WC predicts that the (110) surface of HfWO4 [I41md] (4.8 Å film) has an E_vac − E_CBM of 4.31 eV.

PBEsol predicts that ordered Mg0.5Zn0.5Pb3S4 [P-1, triclinic] has a volumetric mass density of 7.027 g/cm^3, a mean NN distance of 2.677 angstrom, a cell parameter a of 6.975 angstrom, a lattice constant b of 8.107 angstrom, a c lattice constant of 8.145 angstrom and a mean interatomic distance between magnesium and its 6 nearest neighbouring atoms of 2.673 angstrom.

r2SCAN gives a Br-on-Te substitution in RbK2TeH [P4/mmm, tetragonal] (1 out of 8) (remark: doubtful: the result may have an error that comes from the set-up or the analysis) a ⟨d_NN⟩ (dopant site, 12-fold coordination) of 3.753 angstrom.

r2SCAN predicts that a (111) film of La6In2N (about 12 Å thick (on the ordered crystal's own axes)) has a calculated E_g of 0.00 eV.

PBEsol gives Sr2BiF2 (101) [I4/mmm, tetragonal] (3.9 Å slab) a workfunction of 2.96 eV.

vdW-DF predicts that La3Ag3In (001) [P-1, triclinic] (14.6 Å slab) has an average DOS within approximately ±0.2 eV of the Fermi level of 1.055 states/eV per atom.

HSE06 predicts that CaPd2In7 (100) [I4/mmm, tetragonal] (6.9 Å slab) (remark: doubtful: it includes the strain energy of another functional's geometry) has a surface energy γ of 0.76 J m⁻².

HISS gives a two-dimensional crystal of In4Ga2Te3Se3 [Cm, monoclinic] (1 ML) (remark: doubtful) an E_vac − E_VBM of 6.01 eV.

LDA predicts that a (111) film of TiRh3 (about 13 Å thick, with Ir for the outermost Rh) has an average DOS within approximately ±0.2 eV of the Fermi level of 1.012 states/eV per atom.

MS-PBEl gives Mg6PtAg2 [P-3m1, trigonal] a calculated E_g of 0.00 eV.

r²SCAN+D3(BJ) gives ordered In0.5Ga0.5P [R-3m, rhombohedral] a calculated energy of the lowest unoccupied state relative to the highest occupied state of 0.189 eV.

SevenNet-l3i5 (machine-learned potential) predicts that a Fe-on-Nb substitution in niobium hemicarbide [P-3m1, trigonal] (1 out of 18) has a substitution energy of 1.62 eV.

HSE06 gives Ag substituting for Pb (5-fold site) in Pb3CdS4 [Imm2] (1 in 9) (remark: doubtful: it includes the strain energy of another functional's geometry) a substitution energy of 1.62 eV.

vdW-DF-cx gives ordered Ge0.75Si0.25 [Pmc21, orthorhombic] a calculated energy of the lowest unoccupied state relative to the highest occupied state of 0.174 eV.

vdW-DF gives a Zn-on-Co substitution in NbCo4Cu [F-43m, cubic] (1 out of 16) an average DOS within approximately ±0.4 eV of the Fermi level of 1.193 states/eV per atom, a spin polarization P close to the Fermi level of -42.33 % and a largest atomic spin magnetic moment of 0.883 μB.

HSE06 predicts that Li2CaMgBr6 [R3, rhombohedral] has a reciprocal of the direction-averaged inverse hole effective mass of 0.964 m_0.

PBEsol gives Mg3BePo4 [P-43m, cubic] a K_0 of 35 GPa.

r2SCAN predicts that Pb substituting for Hg in stannite Cu2HgSiTe4 [I-42m] (1 in 4) has a calculated energy of the lowest unoccupied state relative to the highest occupied state of 0.000 eV.

BEEF-vdW predicts that Cs2MgSi [Cmcm] has an average volume per atom of 44.1 Å³/atom.

LDA predicts that MnAsSe4 [C2/m, monoclinic] has an average volume per atom of 20.7 Å³/atom.

SevenNet-l3i5 (machine-learned potential) gives ordered KTa0.5Nb0.5O3 [Fm-3m, cubic] an average volume per atom of 13.2 Å³/atom.

BEEF-vdW predicts that a Hg-on-Al substitution (site 1 of 2) in ordered Ga0.25Al0.75As [I-42m, tetragonal] (1 out of 12) has a substitution energy of 2.19 eV.

HISS gives neutral Ca on the Sr site in SrCa2Ga2 [P4/mbm, tetragonal] (30-atom supercell) an average DOS within approximately ±0.4 eV of the Fermi level of 0.538 states/eV per atom.

PBEsol gives Rh2Si (001) [Pnma, orthorhombic] (11.1 Å slab) a calculated E_g of 0.00 eV.